Simulation summary

Crystal & Case & Method & Remark & Result \\
\hline
amorphous InGaZnO_x (In/Ga/Zn molar ratio 5/1/3) & O atom (bonded to 1 In, 1 Ga and 1 Zn; to 1 In, 1 Ga and 2 Zn without the defect; 2.39 Å from the defect) at an O vacancy holding one H (charge +1; as H on metal; the missing O was bonded to 2 In and 2 Zn; nearest metals Zn at 1.9 Å, Zn at 2.0 Å, In at 2.2 Å, In at 2.4 Å and Ga at 3.3 Å) & LAK on r²SCAN geometries & such values missed their lab check; a learned potential made the glass; the sign means little, as η is near 1 & oxygen-17 quadrupolar coupling C_Q -3.63 MHz \\
amorphous InGaZnO_x (In/Ga/Zn molar ratio 3/2/1) & O atom (bonded to 1 Ga and 2 Zn; 3.81 Å from the defect) at an O vacancy holding one H (charge -1; as H on metal; the missing O was bonded to 2 In and 1 Ga; nearest metals Ga at 1.7 Å, In at 1.8 Å, In at 2.2 Å, Ga at 3.1 Å and Ga at 3.4 Å) & r²SCAN & such values missed their lab check; a learned potential made the glass; it may ionize in a larger cell; metals trap two of the electrons, and in HSE06 such forms are almost never as stable as charge +1 & oxygen-17 quadrupolar coupling C_Q 5.17 MHz; electric field gradient asymmetry parameter 0.51 \\
low-density a-InGaZnO$_{4}$ (ρ = 5.24 g/cm³) & O atom (bonded to 1 In and 2 Zn; 3.94 Å from the defect) at an O vacancy (charge +2; the missing O was bonded to 1 In, 1 Ga and 1 Zn; nearest metals Zn at 1.8 Å, In at 2.3 Å, Ga at 2.5 Å, Ga at 3.5 Å and In at 4.0 Å) & r²SCAN & such values missed their lab check; a learned potential made the glass; includes a lasting rearrangement of the glass & oxygen-17 quadrupolar coupling C_Q 5.55 MHz; electric field gradient asymmetry parameter 0.84 \\
indium gallium oxide (amorphous, 1 In per 2 Ga) & O atom (bonded to 3 Ga; 2.88 Å from the defect) at an O vacancy (charge +2; the missing O was bonded to 1 In and 2 Ga; nearest metals Ga at 2.1 Å, In at 2.1 Å, Ga at 2.2 Å, Ga at 2.6 Å and Ga at 3.4 Å) & HSE06 on r²SCAN geometries & such values missed their lab check; a learned potential made the glass & oxygen-17 quadrupolar coupling C_Q 4.51 MHz \\